DFT results

Calculations on BaCdSb2 (space group I4/mmm) with r2SCAN + SOC (remark: The undoped crystal's own electrons and holes change the coefficient by 10 μV/K or more up to 10²⁰ per cm³ at 300 K, up to 10²¹ at 600 K and up to 10²¹ at 900 K, and the second set's often at heavier doping and lower temperature too. Those values, of which some even have their sign reversed, hang on the overlap, and on giving electrons and holes the same relaxation time. r2SCAN can close a real gap) yield a n_i(300 K) of 1.1e+20 per cm³, a n_i(600 K) of 2e+20 per cm³ and a n_i(900 K) of 2.9e+20 per cm³.
With HSE06 + SOC, we obtain for ordered Ba0.2Ca0.8Te (space group C2/m) a n_i(900 K) of 3.7e+14 per cm³.
With HSE06 + SOC, we obtain for α-AuSe (space group C2/m) a n_i(300 K) of 1.9e+20 per cm³, a n_i(600 K) of 2e+20 per cm³ and a n_i(900 K) of 2.3e+20 per cm³.
With HSE06 + SOC, we obtain for Ba4Bi3SbO12 (space group C2/m) a n_i(900 K) of 3.5e+16 per cm³.
Calculations on Ag2HgSnSe2S2 (space group Fmm2) with r2SCAN + SOC (remark: The undoped crystal's own electrons and holes change the coefficient by 10 μV/K or more up to 10¹⁹ per cm³ at 300 K, up to 10²⁰ at 600 K and up to 10²⁰ at 900 K, and the second set's often at heavier doping and lower temperature too. Those values, of which some even have their sign reversed, hang on the gap, and on giving electrons and holes the same relaxation time. r2SCAN usually makes a gap too narrow. HSE06 gives these bands a gap of 0.59 eV) yield a n_i(300 K) of 6.6e+17 per cm³, a n_i(600 K) of 4.2e+18 per cm³ and a n_i(900 K) of 1.3e+19 per cm³.
With HSE06 + SOC, we obtain for PbSnTe2 (space group R3m) a n_i(300 K) of 4.4e+17 per cm³, a n_i(600 K) of 6.7e+18 per cm³ and a n_i(900 K) of 2.5e+19 per cm³.
Calculations on Ag2HgSnSe4 (space group Pmn21) with HSE06 + SOC yield a n_i(300 K) of 6.9e+14 per cm³, a n_i(600 K) of 1.4e+17 per cm³ and a n_i(900 K) of 1.2e+18 per cm³.
With HSE06 + SOC, we obtain for LaOSe (space group Cmce) a n_i(900 K) of 5.4e+16 per cm³.
Calculations on MgBe2As2 (space group P-3m1) with HSE06 + SOC yield a n_i(600 K) of 7.2e+15 per cm³ and a n_i(900 K) of 2.2e+17 per cm³.
With DFT-HSE06, we obtain for NdZnSbO (space group P4/nmm) a n_i(600 K) of 1.9e+16 per cm³ and a n_i(900 K) of 5.6e+17 per cm³.
Calculations on Cu3SbS3 (space group P212121) with HSE06 + SOC yield a n_i(900 K) of 2e+15 per cm³.
Calculations on ZnIn2Te2S2 (space group P1) with HSE06 + SOC yield a n_i(900 K) of 6.6e+14 per cm³.